Calculated properties

Q: What does PBEsol give for Mg$_2$OsH$_6$ (No. 225)?
A: The lowest zone-center optical phonon frequency (negative if imaginary) is 180.6 1/cm, the mean clamped-ion dielectric constant is 5.216, the polarization-averaged long-wavelength refractive index is 2.284 and the birefringence n$_∥$ − n$_⊥$ relative to the optic axis is 0.000.